{"formula": "CoNi14As", "sg": "Amm2", "xc": "r2SCAN", "electrons per atom (filled shells, Co 3d)": 7.8, "band centre from the Fermi level (filled shells, Co 3d) [eV]": -2.67, "electrons per atom (filled shells, Ni 3d)": 8.8, "band centre from the Fermi level (filled shells, Ni 3d) [eV]": -2.34, "electrons per atom (filled shells, As 4s)": 1.7, "band centre from the Fermi level (filled shells, As 4s) [eV]": -12.82}
{"formula": "Cs2Pa3OsO12", "sg": "R-3m", "xc": "r2SCAN", "electrons per atom (filled shells, Cs 5p)": 6.0, "band centre from the Fermi level (filled shells, Cs 5p) [eV]": -8.18, "electrons per atom (filled shells, Pa 6d)": 1.6, "band centre from the Fermi level (filled shells, Pa 6d) [eV]": -4.03, "electrons per atom (filled shells, Pa 5f)": 1.5, "band centre from the Fermi level (filled shells, Pa 5f) [eV]": -2.84}
{"formula": "Zr3Ru5B2", "sg": "P4/mbm", "xc": "r2SCAN", "electrons per atom (filled shells, Zr 4d)": 2.9, "band centre from the Fermi level (filled shells, Zr 4d) [eV]": -2.40, "electrons per atom (filled shells, Ru 4d)": 7.3, "band centre from the Fermi level (filled shells, Ru 4d) [eV]": -2.46, "electrons per atom (filled shells, B 2p)": 2.4, "band centre from the Fermi level (filled shells, B 2p) [eV]": -3.95}
{"formula": "ScMgAgGa", "sg": "F-43m", "xc": "r2SCAN", "electrons per atom (filled shells, Sc 3d)": 2.0, "band centre from the Fermi level (filled shells, Sc 3d) [eV]": -2.01, "electrons per atom (filled shells, Ag 4d)": 9.8, "band centre from the Fermi level (filled shells, Ag 4d) [eV]": -5.56, "electrons per atom (filled shells, Ga 4s)": 1.4, "band centre from the Fermi level (filled shells, Ga 4s) [eV]": -6.64}
{"formula": "PbYCuTe3", "sg": "Cmcm", "xc": "r2SCAN+rVV10", "electrons per atom (filled shells, Te 5s)": 1.8, "band centre from the valence band top (filled shells, Te 5s) [eV]": -11.16, "electrons per atom (filled shells, Te 5p)": 4.6, "band centre from the valence band top (filled shells, Te 5p) [eV]": -2.62}
{"formula": "K2Li2PdO4", "sg": "C2/m", "xc": "r2SCAN", "electrons per atom (filled shells, K 3p)": 5.9, "band centre from the valence band top (filled shells, K 3p) [eV]": -12.87, "electrons per atom (filled shells, Pd 4d)": 8.0, "band centre from the valence band top (filled shells, Pd 4d) [eV]": -3.53, "electrons per atom (filled shells, O 2p)": 5.1, "band centre from the valence band top (filled shells, O 2p) [eV]": -2.00}
{"formula": "K2TlNpCl6", "sg": "P21/c", "xc": "r2SCAN+U", "electrons per atom (filled shells, Np 5f)": 4.2, "band centre from the valence band top (filled shells, Np 5f) [eV]": -0.31, "electrons per atom (filled shells, Cl 3p)": 5.5, "band centre from the valence band top (filled shells, Cl 3p) [eV]": -3.15}
{"formula": "LaCu5Ga7", "sg": "Imm2", "xc": "r2SCAN", "electrons per atom (filled shells, Ga 4s)": 1.1, "band centre from the Fermi level (filled shells, Ga 4s) [eV]": -6.64, "electrons per atom (filled shells, Ga 4p)": 2.2, "band centre from the Fermi level (filled shells, Ga 4p) [eV]": -4.07}
{"formula": "Na8Bi2Se", "sg": "Immm", "xc": "r2SCAN+rVV10", "electrons per atom (filled shells, Bi 6s)": 1.8, "band centre from the valence band top (filled shells, Bi 6s) [eV]": -9.68, "electrons per atom (filled shells, Bi 6p)": 4.7, "band centre from the valence band top (filled shells, Bi 6p) [eV]": -1.06, "electrons per atom (filled shells, Se 4p)": 5.3, "band centre from the valence band top (filled shells, Se 4p) [eV]": -2.62}
{"formula": "NaTl2SrBr5", "sg": "Cmc21", "xc": "r2SCAN+rVV10", "electrons per atom (filled shells, Tl 6s)": 2.0, "band centre from the valence band top (filled shells, Tl 6s) [eV]": -3.47, "electrons per atom (filled shells, Tl 6p)": 0.8, "electrons per atom (filled shells, Br 4p)": 5.6, "band centre from the valence band top (filled shells, Br 4p) [eV]": -1.60}
{"formula": "MgTeO4", "sg": "Cmmm", "xc": "r2SCAN", "electrons per atom (filled shells, Te 5s)": 0.7, "band centre from the valence band top (filled shells, Te 5s) [eV]": -10.01, "electrons per atom (filled shells, Te 5p)": 1.3, "band centre from the valence band top (filled shells, Te 5p) [eV]": -5.84, "electrons per atom (filled shells, O 2p)": 5.1, "band centre from the valence band top (filled shells, O 2p) [eV]": -2.77}
{"formula": "K3Na2AuP2", "sg": "P63/mmc", "xc": "r2SCAN+rVV10", "electrons per atom (filled shells, K 3p)": 6.0, "band centre from the valence band top (filled shells, K 3p) [eV]": -14.83, "electrons per atom (filled shells, Au 5d)": 9.7, "band centre from the valence band top (filled shells, Au 5d) [eV]": -4.25, "electrons per atom (filled shells, P 3p)": 4.6, "band centre from the valence band top (filled shells, P 3p) [eV]": -1.32}